Computed values

Q: What does r2SCAN give for Ti6CoGe2 (space group P-62m)?
A: The 3d-projected electron count per Ti site in the occupied bands is 2.9, the centroid of the occupied Ti 3d PDOS (EF = 0) is -1.44 eV, the 3d-projected electron count per Co site in the occupied bands is 7.9, the centroid of the occupied Co 3d PDOS (EF = 0) is -2.30 eV, the 4s-projected electron count per Ge site in the occupied bands is 1.4 and the centroid of the occupied Ge 4s PDOS (EF = 0) is -9.04 eV.

Q: What does r2SCAN give for SnIrHf (space group P-62m)?
A: The 5d-projected electron count per Hf site in the occupied bands is 2.9, the centroid of the occupied Hf 5d PDOS (EF = 0) is -3.06 eV, the 5d-projected electron count per Ir site in the occupied bands is 8.1, the centroid of the occupied Ir 5d PDOS (EF = 0) is -3.30 eV, the 5s-projected electron count per Sn site in the occupied bands is 1.3 and the centroid of the occupied Sn 5s PDOS (EF = 0) is -8.80 eV.

Task: estimate the r2SCAN result for In2Ta2NbSe6 (space group R32).
Answer: 5s-projected electron count per In site in the occupied bands 1.7, centroid of the occupied In 5s PDOS (EF = 0) -3.97 eV, 5p-projected electron count per In site in the occupied bands 1.1, 5d-projected electron count per Ta site in the occupied bands 4.0, centroid of the occupied Ta 5d PDOS (EF = 0) -2.82 eV and 4d-projected electron count per Nb site in the occupied bands 4.2

Task: estimate the r2SCAN result for FeMo3S4 (space group P-1).
Answer: 3d-projected electron count per Fe site in the occupied bands 6.4, centroid of the occupied Fe 3d PDOS (E_VBM = 0) -3.50 eV, 4d-projected electron count per Mo site in the occupied bands 5.2, centroid of the occupied Mo 4d PDOS (E_VBM = 0) -2.70 eV, 3p-projected electron count per S site in the occupied bands 4.6 and centroid of the occupied S 3p PDOS (E_VBM = 0) -4.29 eV

Q: What does r2SCAN give for GaZn6Au6 (space group P6/mmm)?
A: The 5d-projected electron count per Au site in the occupied bands is 9.8, the centroid of the occupied Au 5d PDOS (EF = 0) is -4.77 eV, the 3d-projected electron count per Zn site in the occupied bands is 10, the centroid of the occupied Zn 3d PDOS (EF = 0) is -7.90 eV, the 4s-projected electron count per Ga site in the occupied bands is 1.8 and the centroid of the occupied Ga 4s PDOS (EF = 0) is -5.12 eV.

Task: estimate the r2SCAN result for TiMo5Ga2 (space group P-4m2).
Answer: 3d-projected electron count per Ti site in the occupied bands 2.9, centroid of the occupied Ti 3d PDOS (EF = 0) -1.66 eV, 4d-projected electron count per Mo site in the occupied bands 5.3, centroid of the occupied Mo 4d PDOS (EF = 0) -2.29 eV, 4s-projected electron count per Ga site in the occupied bands 1.0 and centroid of the occupied Ga 4s PDOS (EF = 0) -7.34 eV

Q: What does r2SCAN give for Al7Pd4Ba3 (space group C2/m)?
A: The 5p-projected electron count per Ba site in the occupied bands is 6.0, the centroid of the occupied Ba 5p PDOS (EF = 0) is -13.73 eV, the 4d-projected electron count per Pd site in the occupied bands is 9.4, the centroid of the occupied Pd 4d PDOS (EF = 0) is -3.45 eV, the 3p-projected electron count per Al site in the occupied bands is 2.4 and the centroid of the occupied Al 3p PDOS (EF = 0) is -2.77 eV.

Q: What does r2SCAN give for SnAg2La (space group Fm-3m)?
A: The 5d-projected electron count per La site in the occupied bands is 2.5, the centroid of the occupied La 5d PDOS (EF = 0) is -2.71 eV, the 4f-projected electron count per La site in the occupied bands is 0.2, the centroid of the occupied La 4f PDOS (EF = 0) is -2.22 eV, the 4d-projected electron count per Ag site in the occupied bands is 9.7 and the centroid of the occupied Ag 4d PDOS (EF = 0) is -5.34 eV.